Calculated properties

At the hybrid DFT (HSE06) level, F on O's site next to Mg on Ga's site in β-Ga2O3 (C2/m) (charge +1, spin 1/2, on the O site with 3 Ga at a mean 1.91 Å and the Ga site with 6 O at a mean 2.00 Å, about C1 symmetry, nucleus: F with 1 Ga at 1.90 Å and 1 Mg at 2.11 Å, part of the defect, 3.1 Å from the atom with the most spin) (remark: in a test radical the isotropic part was over 25% off the all-electron value) shows a principal ¹⁹F hyperfine value (smallest in size) of -0.18 MHz, a principal ¹⁹F hyperfine value (middle in size) of -4.85 MHz, a principal ¹⁹F hyperfine value (largest in size) of -4.95 MHz and a core-polarization part of the isotropic ¹⁹F hyperfine coupling of 0.47 MHz. According to hybrid DFT (HSE06), F on O's site next to N on O's site in MgO (Fm-3m) (charge +1, spin 1/2, about C2 symmetry, nucleus: F with 6 Mg at 2.17 to 2.25 Å, part of the defect, 2.98 Å from the atom with the most spin) (remark: in a test radical the isotropic part was over 25% off the all-electron value) has a principal ¹⁹F hyperfine value (smallest in size) of -11.4 MHz, a principal ¹⁹F hyperfine value (middle in size) of -14.3 MHz, a principal ¹⁹F hyperfine value (largest in size) of -14.4 MHz and a core-polarization part of the isotropic ¹⁹F hyperfine coupling of 0.94 MHz. At the hybrid DFT (HSE06) level, F on O's site next to La on Hf's site in monoclinic HfO2 (P21/c) (charge -1, spin 1/2, on the O site with 3 Hf at a mean 2.08 Å, about C1 symmetry, nucleus: F with 2 Hf at 2.12 to 2.20 Å, 1 La at 2.34 Å and 1 O at 2.42 Å, part of the defect, 2.12 Å from the atom with the most spin) (remark: this charge is never the stable one; in a test radical the isotropic part was over 25% off the all-electron value) shows a principal ¹⁹F hyperfine value (smallest in size) of 6.27 MHz, a principal ¹⁹F hyperfine value (middle in size) of 7.70 MHz, a principal ¹⁹F hyperfine value (largest in size) of 25.7 MHz and a core-polarization part of the isotropic ¹⁹F hyperfine coupling of -2.21 MHz. At the hybrid DFT (HSE06) level, the F$_{\mathrm{O}}$-B$_{\mathrm{Si}}$ complex in HfSiO$_4$ (#141) (charge +1, spin 1/2, about Cs symmetry, nucleus: F with 2 Hf at 2.10 to 2.23 Å, 1 B at 2.23 Å and 1 O at 2.39 Å, part of the defect, 2.42 Å from the atom with the most spin) (remark: in a test radical the isotropic part was over 25% off the all-electron value) shows a principal ¹⁹F hyperfine value (smallest in size) of -16.0 MHz, a principal ¹⁹F hyperfine value (middle in size) of -16.0 MHz, a principal ¹⁹F hyperfine value (largest in size) of -22.0 MHz and a core-polarization part of the isotropic ¹⁹F hyperfine coupling of 0.08 MHz.